Simulation summary

baddeleyite-type HfO2, substitutional As impurity at the O site, net defect charge +1, arsenic displaced on relaxation to a quasi-interstitial position by the empty threefold oxygen site
functional: PBEsol
on-site force constant of As (softest direction): 8.3 eV/Å²
on-site force constant of As (intermediate direction): 11.2 eV/Å²
on-site force constant of As (stiffest direction): 24.6 eV/Å²